CsLiZnTe2 [I-4m2] by r²SCAN+D3(BJ) -> mh* (harmonic average over directions) 0.494 m₀
BaGa2H6 [R3m] by r²SCAN+rVV10 (remark: doubtful) -> mh* (harmonic average over directions) 1.116 m₀
In4AlAsP4 [R3m] by LDA (remark: doubtful: the gap is so narrow that the bands may be inverted) -> mh* (harmonic average over directions) 0.090 m₀
SnHfO3 [R3m] by LDA -> mh* (harmonic average over directions) 0.868 m₀